DFT results

At the r²SCAN+rVV10 level, Cs₂CaZnBi₂ (Ibam) shows a heat of formation of -0.63 eV/atom.